Simulation summary

Q: What does rev-vdW-DF2 give for removal of the (CH3)3CN ligand from adsorbed Mo((CH3)3CN) on Mo(111) to form Mo* + (CH3)3CN* (remark: this method puts whole depositions too far uphill)?
A: The ΔE of reaction with adsorbates at infinite separation is 0.26 eV.

Q: What does r2SCAN+rVV10 give for the reaction HfCp2Cl2 → C10H9Cl2Hf* + H* (by C-H scission; HfCp2Cl2 = dichlorobis(cyclopentadienyl)hafnium) on bare Ru(0001) surface (1.01 nm² surface unit cell) (remark: not checked against measurements; other bonds change too)?
A: The ΔEr for forming the adsorbed products from the non-interacting reactants, with the surface annealed is -2.55 eV.